Simulation summary

ωB97M-V/SMD//B3LYP-D4 with no outer waters run on [Ge(H2SiO4)(OH)4]2− in water, trigonal bipyramidal, singlet, ligand bound by 1 O, protonated at O ×2; ligand, in any protonation state: silicate finished: Wiberg index of the germanium–oxygen bond to the ligand = 0.55, Ge–OH Wiberg bond index (min) = 0.59, greatest Wiberg bond index from Ge to a hydroxido ligand = 0.71